Computed values

Formula & Case & Method & Remark & Thermochemical reaction threshold ΔE(0 K) [eV] \\
\hline
gas-phase dissociative electron attachment e⁻ + nPrNH2 → C2H5⁻ + CH2NH2 & parent molecule: propylamine & PBE0-D3(BJ)//ωB97X-D3(BJ) & not checked against measurements & 3.66 \\
gas-phase dissociative electron attachment e⁻ + PtMe3(OH) → PtMe2(OH)⁻ + CH3 & - & ωB97M-V//ωB97X-D3(BJ) & not checked against measurements & -0.17 \\
the gas-phase ion-pair formation e⁻ + MnCp(NH2) → Mn(NH2)⁺ + Cp⁻ + e⁻ & - & PBE0-D3(BJ)//ωB97X-D3(BJ) & not checked against measurements & 8.60 \\
F-atom loss on electron ionization of gaseous MoF$_{3}$Cl$_{3}$ (products: MoF$_{2}$Cl$_{3}$⁺ + F + 2 e⁻) & - & ωB97M-V//ωB97X-D3(BJ) & not checked against measurements & 12.33 \\
gas-phase dissociative electron attachment e⁻ + GaMe(OH)2 → GaMe(OH) + OH⁻ & - & r2SCAN-D4//ωB97X-D3(BJ) & not checked against measurements & 2.70 \\
Cl-atom loss on electron ionization of gaseous ZrCl$_{2}$(NH$_{2}$) (products: ZrCl(NH$_{2}$)⁺ + Cl + 2 e⁻) & - & PBE0-D3(BJ)//ωB97X-D3(BJ) & not checked against measurements & 11.91 \\
gas-phase DEA reaction Si$_{2}$H$_{4}$ + e⁻ → Si$_{2}$H$_{3}$⁻ + H & parent molecule: disilene & ωB97M-V//ωB97X-D3(BJ) & not checked against measurements & 1.19 \\
gas-phase dissociative electron attachment e⁻ + 4-NCC6H4NH2 → C6H6N⁻ (SMILES Nc1cc[c]cc1) + CN & parent molecule: 4-aminobenzonitrile & B2GP-PLYP-D3(BJ)//ωB97X-D3(BJ) & not checked against measurements & 5.16 \\
PdH(g) + e⁻ → Pd⁻(g) + H(g) & - & B2GP-PLYP-D3(BJ)//ωB97X-D3(BJ) & not checked against measurements & 1.69 \\
gas-phase dissociative electron attachment e⁻ + Mo(EtCp)(CO)2(NO) → Mo(CO)2(NO)⁻ + EtCp & - & ωB97M-V//ωB97X-D3(BJ) & not checked against measurements & 3.56 \\
gas-phase dissociative ionization e⁻ + CoCl2(SMe2) → CoCl2⁺ + Me2S + 2 e⁻ & - & B2GP-PLYP-D3(BJ)//ωB97X-D3(BJ) & not checked against measurements & 11.64 \\
gas-phase ion-pair formation e⁻ + AcOEt → CH3C(O)OCH2⁺ + CH3⁻ + e⁻ & parent molecule: ethyl acetate & ωB97M-V//ωB97X-D3(BJ) & not checked against measurements & 10.89 \\
gas-phase ion-pair formation e⁻ + AlCl2(OMe) → AlCl2⁻ + OCH3⁺ (rearranged) + e⁻ & - & ωB97M-V//ωB97X-D3(BJ) & not checked against measurements & 9.59 \\
the gas-phase ion-pair formation e⁻ + MeCp → C5H4⁻ (SMILES [C]1C=CC=C1) + CH3⁺ + e⁻ & parent molecule: methylcyclopentadienyl radical & r2SCAN-D4//ωB97X-D3(BJ) & not checked against measurements & 12.70 \\
PtI$_{2}$ + I⁺ + 2e⁻ channel in the electron ionization of gas-phase PtI$_{3}$ & - & PBE0-D3(BJ)//ωB97X-D3(BJ) & not checked against measurements; includes a large, rough spin-orbit shift & 11.78 \\
SbCl(SH) + Cl⁺ + 2e⁻ channel in the electron ionization of gas-phase SbCl$_{2}$(SH) & - & ωB97M-V//ωB97X-D3(BJ) & not checked against measurements & 16.32 \\
electron-induced dipolar dissociation of gaseous WF(OH) into F⁻ and W(OH)⁺ & - & PBE0-D3(BJ)//ωB97X-D3(BJ) & not checked against measurements; a ground state's spin is unsure & 10.16 \\
GaCl + H⁺ + 2e⁻ channel in the electron ionization of gas-phase GaHCl & - & CCSD(T)//ωB97X-D3(BJ) & not checked against measurements & 14.53 \\
the gas-phase ion-pair formation e⁻ + Si(tBu)Cl2 → Si(tBu)Cl⁺ + Cl⁻ + e⁻ & - & PBE0-D3(BJ)//ωB97X-D3(BJ) & not checked against measurements & 7.90 \\
gas-phase ion-pair formation e⁻ + ReO2(NMe2) → ReO(NMe2)⁺ + O⁻ + e⁻ & - & B2GP-PLYP-D3(BJ)//ωB97X-D3(BJ) & not checked against measurements & 13.42 \\
gas-phase ion-pair formation e⁻ + GeEtCl2 → GeCl2⁻ + C2H5⁺ + e⁻ & - & ωB97M-V//ωB97X-D3(BJ) & not checked against measurements & 7.69 \\
gas-phase dissociative electron attachment e⁻ + RhCp(NMe3) → Rh(NMe3) + Cp⁻ & - & B2GP-PLYP-D3(BJ)//ωB97X-D3(BJ) & not checked against measurements & 1.65 \\
Cl-atom loss on electron ionization of gaseous MoCl$_{2}$Br (products: MoClBr⁺ + Cl + 2 e⁻) & - & B2GP-PLYP-D3(BJ)//ωB97X-D3(BJ) & not checked against measurements & 12.42 \\
O$_{2}$CH⁻ formation from gaseous Al(O$_{2}$CH)$_{2}$ by electron-induced ion-pair dissociation, leaving Al(O$_{2}$CH)⁺ & - & CCSD(T)//ωB97X-D3(BJ) & not checked against measurements & 8.71 \\
gas-phase dissociative ionization e⁻ + Mg(thd)2 → Mg(thd) + thd⁺ (rearranged) + 2 e⁻ & thd: 2,2,6,6-tetramethyl-3,5-heptanedionato & PBE0-D3(BJ)//ωB97X-D3(BJ) & not checked against measurements & 11.47 \\
the gas-phase dissociative ionization e⁻ + AlMe2(tBu) → AlMe(tBu)⁺ + CH3 + 2 e⁻ & - & PBE0-D3(BJ)//ωB97X-D3(BJ) & not checked against measurements & 9.39 \\
gas-phase dissociative electron attachment e⁻ + InMe(AsH3) → In(AsH3)⁻ + CH3 & - & ωB97M-V//ωB97X-D3(BJ) & not checked against measurements & 2.00 \\
gas-phase ion-pair formation e⁻ + TMDSO → CH3SiH(O)CH3⁻ + SiHMe2⁺ + e⁻ & parent molecule: 1,1,3,3-tetramethyldisiloxane & B2GP-PLYP-D3(BJ)//ωB97X-D3(BJ) & not checked against measurements & 9.41 \\
the gas-phase dissociative electron attachment e⁻ + VOCl → VCl⁻ + O & - & CCSD(T)//ωB97X-D3(BJ) & not checked against measurements; some of this molecule's thresholds have a large triples correction & 5.51 \\
gas-phase dissociative ionization e⁻ + BCl3(OMe2) → BCl2(OMe2) + Cl⁺ + 2 e⁻ & - & B2GP-PLYP-D3(BJ)//ωB97X-D3(BJ) & not checked against measurements & 17.75 \\
the gas-phase dissociative ionization e⁻ + MoMe2 → MoMe + CH3⁺ + 2 e⁻ & - & PBE0-D3(BJ)//ωB97X-D3(BJ) & not checked against measurements & 12.28 \\
the gas-phase dissociative ionization e⁻ + MeOCH2CH2OMe → CH3OCHCH2OCH3⁺ + H + 2 e⁻ & parent molecule: 1,2-dimethoxyethane & B2GP-PLYP-D3(BJ)//ωB97X-D3(BJ) & this method's mean absolute error is over its lab check's limit & 10.24 \\